PBE0-D3(BJ)//ωB97X-D3(BJ) gives the gas-phase dissociative electron attachment e⁻ + MoCp2 → MoCp⁻ + Cp (remark: not checked against measurements) a thermochemical threshold at 0 K of 4.34 eV. CCSD(T)//ωB97X-D3(BJ) predicts that the process e⁻ + MgCl(SH) → MgCl + SH⁻ (dissociative attachment, gas phase) (remark: not checked against measurements) has a thermochemical threshold at 0 K of 1.30 eV. B2GP-PLYP-D3(BJ)//ωB97X-D3(BJ) gives the gas-phase dissociative ionization e⁻ + CF3COMe → CF3C(O)CH2 + H⁺ + 2 e⁻ (parent molecule: 1,1,1-trifluoroacetone) (remark: this method's mean absolute error is over its lab check's limit) a thermochemical threshold at 0 K of 17.62 eV. CCSD(T)//ωB97X-D3(BJ) predicts that H⁻ formation from gaseous IrHF3 by electron-induced ion-pair dissociation, leaving IrF3⁺ (remark: not checked against measurements; includes a large, rough spin-orbit shift; a ground state's spin is unsure) has a thermochemical threshold at 0 K of 12.60 eV.